Ca2CuNi2 in Immm by r2SCAN meta-GGA -> average DOS within approximately ±0.2 eV of the Fermi level 0.477 states/eV per atom, directionally averaged bare plasma frequency 3.857 eV, bulk resistivity × MFP, directional mean 16.67 10⁻¹⁶ Ω m²
BaSrAgGe in R3m by r²SCAN+SOC -> average DOS within approximately ±0.2 eV of the Fermi level 0.710 states/eV per atom, mean Fermi velocity ⟨vF⟩ 2.808 10⁵ m/s
VPtGe in P21/m, biaxial ε∥ = +1.5%, (100) plane by r²SCAN+SOC -> average DOS within approximately ±0.2 eV of the Fermi level 0.524 states/eV per atom
IrAl2 in Immm by r²SCAN+SOC -> average DOS within approximately ±0.2 eV of the Fermi level 0.171 states/eV per atom, mean Fermi velocity ⟨vF⟩ 8.177 10⁵ m/s
GeNi3Si2 in P4mm, with the lattice vectors of PtNi3Si2 by DFT (PBEsol) -> average DOS within approximately ±0.2 eV of the Fermi level 0.457 states/eV per atom, directionally averaged bare plasma frequency 5.210 eV, ωp (basal plane) 4.962 eV, c-axis unscreened plasma energy 5.674 eV, bulk resistivity × MFP, directional mean 10.11 10⁻¹⁶ Ω m², in-plane ρλ product 11.26 10⁻¹⁶ Ω m²
Lu3Sb2S in P-3m1, on the lattice of Sc3Sb2S by r2SCAN meta-GGA -> average DOS within approximately ±0.2 eV of the Fermi level 0.231 states/eV per atom, directionally averaged bare plasma frequency 3.773 eV, ωp (basal plane) 4.213 eV, c-axis unscreened plasma energy 2.685 eV, bulk resistivity × MFP, directional mean 25.34 10⁻¹⁶ Ω m², in-plane ρλ product 20.47 10⁻¹⁶ Ω m²
Ir2CdAl in P4/mmm, with the lattice vectors of Ir2ZnAl by DFT (PBEsol) -> average DOS within approximately ±0.2 eV of the Fermi level 0.276 states/eV per atom
MoP2 (molybdenum diphosphide) in C2/m, at a pressure of 3 GPa by DFT-LDA -> average DOS within approximately ±0.2 eV of the Fermi level 0.211 states/eV per atom